Simulation summary

PET-MAD-S 1.6 (machine-learned potential) predicts that Pt8Ge3Si5 in Pm (+0.5% biaxial strain in the (001) plane) has an energy relative to the unstrained cell of 0.597 meV/atom and a mean in-plane stress, positive in tension of 1.122 GPa.
PET-OMAD-S+D3(BJ) (machine-learned potential) predicts that ordered Al0.25In0.75N in Cm, no. 8 (-0.75% biaxial strain in the (010) plane) has an energy relative to the unstrained cell of 1.285 meV/atom and a mean in-plane stress, positive in tension of -1.960 GPa.
CHGNet 0.3.0 (machine-learned potential) predicts that TiFeH2 in Cmmm, no. 65 (-2.4% biaxial strain in the (001) plane, other dimensions held) has an energy relative to the unstrained cell of 10.82 meV/atom and a mean in-plane stress, positive in tension of -10.40 GPa.
PBEsol predicts that In3GaAl2Sb6 in Cm (-2.4% uniaxial strain along [100]) has an energy relative to the unstrained cell of 4.347 meV/atom and a uniaxial stress, positive in tension of -1.798 GPa.
PBE gives ordered In0.5GaAl0.5O3 in R3, no. 146 (+2% uniaxial strain along [0001], other dimensions held) an energy relative to the unstrained cell of 2.999 meV/atom and a uniaxial stress, positive in tension of 5.499 GPa.
PBE predicts that RuPtGeSi in P21, no. 4 (-2.25% biaxial strain in the (010) plane, other dimensions held) has an energy relative to the unstrained cell of 21.48 meV/atom and a mean in-plane stress, positive in tension of -11.13 GPa.
PET-OMAD-S (machine-learned potential) predicts that TiTaNbRu3 in Amm2, no. 38 (-2.4% biaxial strain in the (010) plane) has an energy relative to the unstrained cell of 19.27 meV/atom and a mean in-plane stress, positive in tension of -9.079 GPa.
GFN1-xTB (tight binding) predicts that In5GaAlN7 in R3m, no. 160 (-2.4% biaxial strain in the (0001) plane) has an energy relative to the unstrained cell of 8.803 meV/atom and a mean in-plane stress, positive in tension of -3.686 GPa.
LDA gives ordered PbSn4Se2.5Te2.5 in Cm, no. 8 (-1.6% biaxial strain in the (001) plane) an energy relative to the unstrained cell of 3.793 meV/atom and a mean in-plane stress, positive in tension of -1.390 GPa.
GFN1-xTB (tight binding) predicts that ordered Mg0.5Cd0.5Ga2O4 in F-43m, no. 216 (-2% uniaxial strain along [110]) has an energy relative to the unstrained cell of 1.332 meV/atom and a uniaxial stress, positive in tension of -1.819 GPa.
SevenNet-l3i5 (machine-learned potential) gives Ni9Al2Ge in P4/mmm (+0.75% biaxial strain in the (100) plane) an energy relative to the unstrained cell of 0.781 meV/atom and a mean in-plane stress, positive in tension of 1.453 GPa.
Stillinger-Weber (force field) predicts that Cd6S3Se2Te in Cm, no. 8 (+1% uniaxial strain along [100], other dimensions held) has an energy relative to the unstrained cell of 0.877 meV/atom and a uniaxial stress, positive in tension of 0.996 GPa.
r2SCAN+D3(BJ) predicts that BiSbSe2Te in R3m, no. 160 (+0.75% biaxial strain in the (0001) plane) has an energy relative to the unstrained cell of 0.820 meV/atom and a mean in-plane stress, positive in tension of 0.611 GPa.
LDA gives monoclinic NiP2 (-1.6% biaxial strain in the (100) plane) an energy relative to the unstrained cell of 10.67 meV/atom and a mean in-plane stress, positive in tension of -7.831 GPa.
GFN1-xTB (tight binding) predicts that ordered Sn0.5Ge0.25Si0.25 in Pmm2, no. 25 (-0.75% biaxial strain in the (100) plane) has an energy relative to the unstrained cell of 0.842 meV/atom and a mean in-plane stress, positive in tension of -0.712 GPa.
PBEsol gives Mo6PtAl in Pm-3 (-1% uniaxial strain along [001]) an energy relative to the unstrained cell of 2.301 meV/atom and a uniaxial stress, positive in tension of -4.693 GPa.
PBEsol gives NbMoSe3S in P3m1, no. 156 (-1.5% biaxial strain in the (0001) plane) (remark: doubtful: it includes the strain energy of another functional's geometry) an energy relative to the unstrained cell of 4.747 meV/atom.
r²SCAN predicts that WTiCN in P-3m1, no. 164 (+0.75% biaxial strain in the (0001) plane) (remark: doubtful: it includes the strain energy of another functional's geometry) has an energy relative to the unstrained cell of -3.012 meV/atom.
PBE predicts that a sheet of WS2 (-0.5% uniaxial strain along a shortest lattice vector) has an energy relative to the unstrained cell of 0.318 meV/atom and a uniaxial stress, positive in tension of -0.697 N/m.
MACE-MPA-0 (machine-learned potential) predicts that Ag2CuSn in Pmm2 (-1% biaxial strain in the (001) plane) has an energy relative to the unstrained cell of 0.958 meV/atom and a mean in-plane stress, positive in tension of -0.865 GPa.
PET-OMAD-S (machine-learned potential) predicts that α-Ge3N4 (-1% biaxial strain in the (10-10) plane) has an energy relative to the unstrained cell of 2.547 meV/atom and a mean in-plane stress, positive in tension of -3.295 GPa.
rigid-ion Morse (force field) predicts that ordered Sn0.5Si0.5O2 in Cmmm, no. 65 (-1% biaxial strain in the (001) plane) has an energy relative to the unstrained cell of 3.147 meV/atom and a mean in-plane stress, positive in tension of -5.058 GPa.
PET-OMAD-S (machine-learned potential) gives Hg2P3Cl in C2/c, no. 15 (+1.6% uniaxial strain along [100], other dimensions held) an energy relative to the unstrained cell of 1.518 meV/atom and a uniaxial stress, positive in tension of 1.402 GPa.
PBEsol predicts that orthorhombic InS in Pnnm, no. 58 (+3% shear strain between [100] and [001]) has an energy relative to the unstrained cell of 1.328 meV/atom and a shear stress of 0.628 GPa.